Calculated properties

RuH2(PF3)4(ads) on H-precovered Ru(0001) with an H areal density of 10.1 × 10^14 cm⁻², surface cell area 1.59 nm² / rev-vdW-DF2 (remark: an adsorbed state may be short-lived; it may split as it lands; the search may have missed a lower arrangement of the layer) / longest Ru-P bond length in the adsorbate 2.26 angstrom / longest F-P bond length in the adsorbate 1.58 angstrom / ruthenium–hydrogen bond length in the adsorbate 1.65 angstrom